Simulation summary

RbYS2 in R-3m, (0001) surface, top layer a half layer of Rb, then S, from the bulk band edges by HSE06 -> ionisation energy 2.23 eV
CdZnS2 in P-4m2, (100) surface, ending in CdS over ZnS, from the bulk band edges by HSE06 -> ionisation energy 6.50 eV
Rb2SnCl6 in Fm-3m, (331) surface, top layer 2 Cl (out of RbCl3), then RbCl (out of RbCl3) and Sn, from the bulk band edges by HSE06 -> ionisation energy 8.19 eV
SrPdO3 in C2221, (111) surface, top layer O, then SrO, from the bulk band edges by HSE06 -> ionisation energy 6.10 eV
AgCuGa2O4 in P-6m2, (10-11) surface, top layer a half layer of Ga, then O, from the bulk band edges by r2SCAN -> ionisation energy 4.27 eV
Sr2CuGe2O7 in P-421m, (110) surface, top layer Sr, then 2 O, from the bulk band edges by r2SCAN -> ionisation energy 4.58 eV
SrFe2(P2O7)2 in P-1, (112) surface, top layer O, then a half layer of O and O, from the bulk band edges by r2SCAN+U -> ionisation energy 8.90 eV
M-LiTa3O8, (010) surface, top layer 2 O, then 2 O and Ta, from the bulk band edges by r2SCAN -> ionisation energy 8.13 eV
Ag5BiO4 in P21/c, (10-1) surface, top layer a half layer of Ag, then O, O, Ag2Bi, Ag2O4, Ag2Bi, O, O and 4 Ag, from the bulk band edges by HSE06 -> ionisation energy 5.40 eV
Gd3Y13O24 in C2, (001) surface, top layer Gd3YO6, then YO2, from the bulk band edges by r2SCAN -> ionisation energy 4.85 eV
Fe2GeO4 in I41/a, (110) surface, ending in half a plane of Fe2O4 over Ge, from the bulk band edges by r2SCAN+U -> ionisation energy 6.30 eV
Ti6Ga2O in Fm-3m, (111) surface, top layer a half layer of O, then Ti3Ga, from the bulk band edges by r2SCAN -> ionisation energy 4.50 eV
Ba2Al2S5 in C2/c, (110) surface, top layer BaAl, then 2 S, from the bulk band edges by HSE06 -> ionisation energy 5.13 eV
anti-Ruddlesden–Popper Ca4As2O, (101) surface, top layer CaO, then Ca, from the bulk band edges by r2SCAN -> ionisation energy 2.55 eV
CoC8O4F4·4H2O in P-1, (101) surface, top layer H (out of OH), then O (out of OH) and H, from the bulk band edges by r2SCAN+U+rVV10 -> ionisation energy 6.03 eV
Sr2CaSnTe4 in P2/m, (001) surface, top layer a half layer of SrSn, then 2 Te, from the bulk band edges by r2SCAN+rVV10 -> ionisation energy 3.39 eV
ZnScCrS4 in Imma, (110) surface, ending in half a plane of Zn over S, from the bulk band edges by r2SCAN -> ionisation energy 5.99 eV
Wadsley–Roth Nb9O21(PO4) in I-4, (120) surface, top layer O, then O, O, O and O, from the bulk band edges by r2SCAN -> ionisation energy 8.24 eV
alpha-KHF2 in I4/mcm, (100) surface, top layer a half layer of KH, then F, from the bulk band edges by HSE06 -> ionisation energy 8.95 eV
huntite-type HoAl3(BO3)4, (01-12) surface, top layer O, then HoBO (out of HoAlB2O2) and O, from the bulk band edges by HSE06 (remark: 4f levels left out) -> ionisation energy 8.46 eV
BaAu2GeSe4 in I222, (011) surface, ending in half a plane of Ba over Se, from the bulk band edges by r2SCAN+rVV10 -> ionisation energy 3.68 eV
Cu2Al2TeSe3 in C2, (110) surface, top layer Cu, then Se, from the bulk band edges by r2SCAN -> ionisation energy 5.09 eV
MnGe(BO3)2 in R-3, (01-12) surface, top layer B, then O, from the bulk band edges by HSE06 -> ionisation energy 7.84 eV
monoclinic Ba2BiTaO6, (001) surface, top layer a half layer of Bi, then O, from the bulk band edges by r2SCAN -> ionisation energy 3.32 eV
BaSrFe4O8 in P-31m, (10-10) surface, top layer BaSrO2, then Fe2O3, from the bulk band edges by HSE06 -> ionisation energy 5.58 eV
Zn2Ge2AsP3 in C2, (001) surface, top layer a half layer of As, then Zn, from the bulk band edges by HSE06 -> ionisation energy 4.93 eV
Ca2InNbO6 in P21/c, (10-1) surface, top layer O, then O, O and Ca, from the bulk band edges by r2SCAN -> ionisation energy 6.71 eV
Mn2Nb2O7 in C2/m, (010) surface, ending in Mn over 2 O, from the bulk band edges by r2SCAN+U -> ionisation energy 6.02 eV
Ba(NH3)(BH4)2 in Pnma, (001) surface, ending in H over 2 H, from the bulk band edges by HSE06 -> ionisation energy 8.10 eV
BaTi6O13 in P-1, (001) surface, top layer BaO, then 3 O, from the bulk band edges by HSE06 -> ionisation energy 7.48 eV
Ni(O2)2F2 in Pca21, (110) surface, top layer O, then O and O, from the bulk band edges by HSE06 -> ionisation energy 8.25 eV
BiGeTe3 in P-31m, (10-12) surface, top layer Te, then Te, BiGe, Te and Te, from the bulk band edges by r2SCAN+rVV10 -> ionisation energy 5.00 eV